Formula & Case & Functional & Remark & Result \\
\hline
hydroxylated α-Al$_2$O$_3$(0001) slab carrying 15.3 bridging OH groups per square nanometer of surface & N atom (in C4H12N2Zr; bonded to 2 C and Zr; accepting an H bond from O; one of 2 alike) of the adsorbed product of the step O-H* + O-Zr(NMe2)3* → (O)2Zr(NMe2)2* + HNMe2 (earlier: Zr(NMe2)4 binds at O-H and loses NMe2 as HNMe2), coverage 0.73 × 10¹⁴ cm⁻² & r²SCAN ΔSCF on r²SCAN+rVV10 geometries & its lab check passed, but had no case like this; the product may have lower forms & E$_B$(N 1s) (adsorbate-free surface E$_{vac}$ = 0, calibrated to one experimental line) 401.58 eV \\
0.5 ML O(3-fold hollow)/Mo(110)-(2×1) & N atom (in C2H6N; bonded to 2 C, and to 2 Mo of the surface) of the adsorbed product of the step SiMe3(NMe2) → SiMe3* + NMe2*, coverage 0.89 × 10¹⁴ cm⁻² & RPBE ΔSCF on r²SCAN+rVV10 geometries & its lab check passed, but had no case like this; the product may have lower forms & binding energy E$_b$ of the nitrogen 1s level with respect to the Fermi energy after calibration to one experimental line 398.28 eV \\
hydroxylated monoclinic HfO2(-111), with 2.3 terminal OH and 2.3 bridging OH per nm² & N atom (in C12H30HfN3; bonded to 2 C and Hf, and to Hf of the surface; one of 2 alike) of the adsorbed product of the step O-H* + Hf(NEt2)4 → O-Hf(NEt2)3* + HNEt2, coverage 0.76 per nm² & r²SCAN ΔSCF on r²SCAN+rVV10 geometries & its lab check passed, but had no case like this; the product may have lower forms & E$_B$(N 1s) (adsorbate-free surface E$_{vac}$ = 0, calibrated to one experimental line) 402.87 eV \\
AlN(10-10) with one NH$_2$ on each surface Al atom and one H on each surface N atom & surface N atom (bonded to 3 H and Al; donating an H bond to Cl, donating an H bond to N; 0.1 Å above the adsorbate-free surface's top heavy atom) beside reacted HCl (split into Cl (with no bond to the surface) and H (on N)), coverage 1.08 × 10¹⁴ cm⁻² & HSE06 ΔSCF on r²SCAN+rVV10 geometries & its lab check passed, but had no case like this; other products may be lower & E$_B$(N 1s) (adsorbate-free surface E$_{vac}$ = 0, calibrated to one experimental line) 404.07 eV; N 1s relative binding energy (substrate line set to zero) 3.13 eV \\
α-cristobalite SiO$_2$(101) surface with 4.9 single silanol groups per nm² & N atom (in C16H41N4Nb; bonded to 2 C and Nb) of reacted Nb(NtBu)(NEt2)3 (turned into C16H41N4Nb (with H2 from the slab, on O)), coverage 0.61 × 10¹⁴ cm⁻² & PBEsol ΔSCF on r²SCAN+rVV10 geometries & its lab check passed, but had no case like this; other products may be lower & E$_B$(N 1s) (adsorbate-free surface E$_{vac}$ = 0, calibrated to one experimental line) 403.97 eV \\
β-Si3N4(0001) with 6.0 NH2 and 6.0 NH per nm² & surface N atom (bonded to 3 H and Si; donating an H bond to Cl, donating an H bond to N; level with the adsorbate-free surface's top heavy atom) beside reacted HCl (split into Cl (with no bond to the surface) and H (on N)), coverage 0.67 per nm² & PBEsol ΔSCF on r²SCAN+rVV10 geometries & its lab check passed, but had no case like this; other products may be lower & E$_B$(N 1s) (adsorbate-free surface E$_{vac}$ = 0, calibrated to one experimental line) 404.54 eV; N 1s relative binding energy (substrate line set to zero) 3.99 eV \\
bare Cu(111) & N atom (bonded to 2 C and Si) of intact adsorbed SiH3(NiPr2), coverage 1.14 per nm² & r²SCAN ΔSCF on r²SCAN+rVV10 geometries & its lab check passed, but had no case like this; at best metastable, as a reacted form is lower & binding energy E$_b$ of the nitrogen 1s level with respect to the Fermi energy after calibration to one experimental line 398.08 eV \\
clean C54-TiSi$_2$(001) & N atom (bonded to 2 C and Si, and to Ti of the surface) of intact adsorbed SiMe2(NMe2)2, coverage 0.64 × 10¹⁴ cm⁻² & r²SCAN ΔSCF on r²SCAN+rVV10 geometries & its lab check passed, but had no case like this; the thin slab distorts; the surface is metastable, as it has a lower form; the hole is probably overscreened in this small cell & binding energy E$_b$ of the nitrogen 1s level with respect to the Fermi energy after calibration to one experimental line 399.97 eV \\
bare TiN(100) & N atom (in C3H8N; bonded to 2 C, and to Ti of the surface) of the adsorbed product of the step Hf(NEtMe)4 → Hf(NEtMe)3* + NEtMe*, coverage 0.86 per nm² & RPBE ΔSCF on r²SCAN+rVV10 geometries & its lab check passed, but had no case like this; the product may have lower forms; the hole is probably overscreened in this small cell & binding energy E$_b$ of the nitrogen 1s level with respect to the Fermi energy after calibration to one experimental line 397.93 eV; N 1s relative binding energy (substrate line set to zero) 0.71 eV \\
adsorbate-free W (110) facet & N atom (in C2H6N; bonded to 2 C, and to 2 W of the surface) of the adsorbed product of the step Ti(NMe2)4 → Ti(NMe2)3* + NMe2*, coverage 0.88 × 10¹⁴ cm⁻² & r²SCAN ΔSCF on r²SCAN+rVV10 geometries & its lab check passed, but had no case like this; the product may have lower forms & binding energy E$_b$ of the nitrogen 1s level with respect to the Fermi energy after calibration to one experimental line 398.61 eV \\
adsorbate-free Ru (0001) facet & N atom (bonded to H and 2 C, and to Ru of the surface) of intact adsorbed HNMe2, coverage 0.99 × 10¹⁴ cm⁻² & PBEsol ΔSCF on r²SCAN+rVV10 geometries & its lab check passed, but had no case like this & binding energy E$_b$ of the nitrogen 1s level with respect to the Fermi energy after calibration to one experimental line 399.92 eV \\
clean (010)-oriented NiSi surface (Pnma convention, b shorter than a and c) & N atom (bonded to 2 H and N) of intact adsorbed N2H4, coverage 0.89 × 10¹⁴ cm⁻² & r²SCAN ΔSCF on r²SCAN+rVV10 geometries & its lab check passed, but had no case like this; the thin slab distorts; the surface is metastable, as it has a lower form; at best metastable, as a reacted form is lower & binding energy E$_b$ of the nitrogen 1s level with respect to the Fermi energy after calibration to one experimental line 400.09 eV \\
Si-terminated bare CoSi$_2$(111) surface (outermost trilayer Si-Co-Si) & N atom (bonded to 2 C and Hf, and to Si of the surface; one of 3 alike) of intact adsorbed Hf(NMe2)4, coverage 0.91 × 10¹⁴ cm⁻² & RPBE ΔSCF on r²SCAN+rVV10 geometries & its lab check passed, but had no case like this & binding energy E$_b$ of the nitrogen 1s level with respect to the Fermi energy after calibration to one experimental line 398.99 eV \\
bare amorphous InGaZnO4 & N atom (in C8H24N4Ta; bonded to 2 C and Ta, and to Ga of the surface) of the adsorbed product of the step Ta(NMe2)5 → Ta(NMe2)4* + NMe2*, coverage 0.86 per nm² & HSE06 ΔSCF on r²SCAN+rVV10 geometries & its lab check passed, but had no case like this; one small patch, and a learned potential made the glass; the product may have lower forms & E$_B$(N 1s) (adsorbate-free surface E$_{vac}$ = 0, calibrated to one experimental line) 404.46 eV \\
Si$_3$N$_4$/GaN structure with polar interfaces & mean line of the regular N atoms inside the GaN in a stack & r²SCAN ΔSCF on HSE06 geometries & one small model of the interface & N 1s core-level energy below the GaN valence band maximum, with one-point calibration to experiment 395.70 eV \\
Ir(111)-(2×2) with 0.25 ML of O in fcc sites & N atom (bonded to 2 H and N; donating an H bond to O) of intact adsorbed N2H4, coverage 0.98 × 10¹⁴ cm⁻² & PBEsol ΔSCF on r²SCAN+rVV10 geometries & - & binding energy E$_b$ of the nitrogen 1s level with respect to the Fermi energy after calibration to one experimental line 399.33 eV \\